A neutral Al vacancy (site 2 of 2) in In4GaAl2As7 [R3m] (42-atom cell) was studied in r2SCAN (remark: doubtful), where its net spin moment of the cell equals 0.111 μB and its largest spin moment on one atom equals 0.017 μB.
Co substituting for Ca in cubic CaSiO3 perovskite [Pm-3m] (25% Co) was studied in r2SCAN, where its net spin moment of the cell equals 3 μB.
Within LDA, neutral interstitial chlorine in Ag2PbMnCl6 [R-3] (periodic cell with 30 atoms) is found to have a net spin moment of the cell of 14 μB and a largest spin moment on one atom of 4.730 μB.
A bismuth-on-lead substitution in Mg2PbMnO6 [R3] (1 in every 4 substituted) was studied in SCAN+rVV10, where its net spin moment of the cell equals 11 μB and its largest spin moment on one atom equals 2.749 μB.
Within PBEsol, a bromine-on-selenium substitution in NaAlSe2 [I-42d] (1 in every 16 substituted) (remark: doubtful: the moment doesn't fit the electron count, so bands are partly filled on this k-mesh) is found to have a net spin moment of the cell of 0.750 μB and a largest spin moment on one atom of 0.104 μB.
Within r²SCAN+rVV10, Rh substituting for Sn in Sr2SnO4 [Cmce] (1 in 4) is found to have a net spin moment of the cell of 1 μB and a largest spin moment on one atom of 0.582 μB.
Within vdW-DF2, a chlorine-on-sulfur substitution (next to 3 Mg and 1 Zn) in MgZn2S3 [P63mc] (with 16.7% chlorine) (remark: doubtful: the k-mesh, or the interpolation on it, may be too coarse) is found to have a net spin moment of the cell of 0.225 μB and a largest spin moment on one atom of 0.134 μB.
A neutral hydrogen interstitial in CuGa5O8 [F-43m] (periodic cell with 28 atoms) was studied in HSE06, where its net spin moment of the cell equals 0.025 μB and its largest spin moment on one atom equals 0.009 μB.
Within HSE06, a neutral hydrogen interstitial in MnZn2O3 [Cc] (periodic cell with 36 atoms) (remark: doubtful) is found to have a net spin moment of the cell of 0.250 μB and a largest spin moment on one atom of 4.487 μB.
A carbon-on-oxygen substitution in cubic inverse perovskite Ca3GeO (with 25% carbon) was studied in r2SCAN (remark: doubtful: the moment doesn't fit the electron count, so bands are partly filled on this k-mesh), where its net spin moment of the cell equals 0.889 μB and its largest spin moment on one atom equals 0.486 μB.
A lead-on-aluminum substitution (site 6 of 6) in Al6P3As2Sb [Pm] (1 in every 12 substituted) was studied in r²SCAN+rVV10 (remark: doubtful), where its net spin moment of the cell equals 0.334 μB and its largest spin moment on one atom equals 0.040 μB.
The neutral indium vacancy (site 4 of 4) in In4Al4P3As5 [Cm] (periodic cell with 32 atoms) was studied in MS0 (remark: doubtful: the moment doesn't fit the electron count, so bands are partly filled on this k-mesh), where its net spin moment of the cell equals 2.301 μB and its largest spin moment on one atom equals 0.333 μB.